* short-circuited metal-insulator-metal stack (metal: Pt(111), insulator: wurtzite Al₀.₆₇Sc₀.₃₃N(0001)), 8 cation planes thick, ordered alloy with zigzag chains of the rarer cation, fcc Pt strained to fit the film, abrupt single-domain model, with Hf in place of all the outermost cations at its top interface, polarized away from the top interface, planes counted from the interface that the polarization points away from: r²SCAN+rVV10 (remark: not checked against measurements) LDOS at EF (cation plane 1) 0.041 per eV per cation, LDOS at EF (cation plane 2) 0.00087 per eV per cation, LDOS at EF (cation plane 3) 0.00020 per eV per cation, LDOS at EF (cation plane 4) 7.5e-05 per eV per cation, LDOS at EF (cation plane 5) 0.00046 per eV per cation, LDOS at EF (cation plane 6) 0.00098 per eV per cation